Simulation summary

formula	space group	case	theory	result
rhombohedral HfSn3S8	#166	-	PBEsol	hole effective mass mh* harmonically averaged over directions 0.881 m₀
full-Heusler NbFe2Al	#225	ε_biax = -0.75% in the (001) plane	PBE	E_strained − E_unstrained 2.193 meV per atom; ⟨σ∥⟩ (tension positive) -3.311 GPa
trigonal GaAlN2	#156	ε_biax = -2% in the (0001) plane	r2SCAN	atomic volume 11 Å³ per atom
CuAlCr2Se6	R3	-	LDA	DOS within ~0.2 eV of EF 0.542 states/eV per atom; spin polarisation near the Fermi level 53.20 %; highest spin magnetic moment among all atomic sites 2.921 μ_B